compound; system; method; remark; change in vacuum level on adsorption (after minus before) [eV]
dehydrated a-SiO2 surface carrying free OH groups (1.4 per nm²) alongside strained, exposed Si atoms; intact adsorbed 1,3-dimethylimidazol-2-ylidene, adsorbate coverage of 0.69 per nm²; r2SCAN on r2SCAN+rVV10 geometries; "one small patch, and a learned potential made the glass; the surface is metastable, as it has a lower form"; -1.49